Computed values

| formula | system | functional | remark | result |
|---|---|---|---|---|
| Co_Sc substitution at the CSL Σ3 (112)[1-10] symmetric tilt boundary in Al3Sc with the L1_2 structure | solute swapped for a Sc atom 3.5 Å from the plane of the boundary, one per 1.64 nm² of boundary area | r2SCAN | not checked against measurements | solute binding energy relative to a substitutional site in bulk Al3Sc, negative if bound -0.32 eV |
| gas-phase dissociative electron attachment e⁻ + AlCl(NHMe) → AlCl⁻ + NHMe | - | PBE0-D3(BJ)//ωB97X-D3(BJ) | not checked against measurements | thermochemical reaction threshold ΔE(0 K) 1.92 eV |
| self-diffusion in the copper crystal lattice | - | rev-vdW-DF2 | the same calculation in r2SCAN missed its lab check | migration barrier of the Cu vacancy 0.72 eV; migration barrier of the Cu self-interstitial 0.12 eV |
| SiO2 on the polar faces of 4H-SiC (model 4) | C atom (bonded to 3 C at 1.63 to 1.64 Å and 1 Cl at 1.79 Å; bonded to the added Cl; 0.9 Å into the 4H-SiC from the interface at the Si face (0001) of 4H-SiC) at a C dangling bond (backed by three C, a C on a Si site of the top layer) with added Cl (charge 0; at the interface at the Si face (0001) of 4H-SiC) in a stack | PBEsol ΔSCF on HSE06 geometries | atoms' shifts narrowly missed their lab check; one small model of the interface | shift in the carbon 1s core-electron binding energy from its mean inside the pristine 4H-SiC 3.87 eV; C 1s core-level shift in the initial-state approximation, relative to the average for atoms inside the 4H-SiC in the absence of the defect 3.68 eV; final-state contribution to the C 1s core-level shift relative to the mean line inside defect-free 4H-SiC 0.19 eV |
| CCC adsorbed on Al-terminated Al3Ti(110) | - | optB88-vdW//rev-vdW-DF2 | the same calculation in rev-vdW-DF2 missed its lab check | formation energy (reference species: CH4(g), H2(g)) 3.96 eV |
| an isolated pair of neutral Rh atoms | lowest electronic state found, spin-unrestricted | scalar-relativistic r2SCAN | - | net number of unpaired electrons at 0.35 Å 4; net number of unpaired electrons at 0.4 Å 2; net number of unpaired electrons at 0.45 Å 2; net number of unpaired electrons at 0.5 Å 4; net number of unpaired electrons at 0.7 Å 2; net number of unpaired electrons at 0.8 Å 2 |
| dissociative electron ionisation of isolated Co(SiH3)(CO) (products: Co(SiH3), CO⁺, 2 e⁻) | - | PBE0-D3(BJ)//ωB97X-D3(BJ) | not checked against measurements | thermochemical reaction threshold ΔE(0 K) 15.40 eV |
| wet-chemical scission of the yttrium silicate model compound Y(OH)2(H2O)–OSi(OH)3 at its Y–O linkage by HF combined with H3O⁺ in aqueous medium | explicit solvation by 3 extra waters, 1 molar etchant in preassociated form, bond from metal to entering group formed first | ωB97M-V/SMD//B3LYP-D4 | this method missed its lab check; the metal has fewer neighbors than in many solids, so may react far more easily than its film; the metal may hold too few waters; ωB97M-V's barriers on metals are below measured ones; forms with a further bridge, which can be much lower, were left out | ΔG‡(25 °C, largest rise from reactants or any earlier minimum) 51.6 kJ/mol; log10 of the Eyring rate constant per bond (s⁻¹) at 25 °C and 1 M preassociated etchant 3.8 |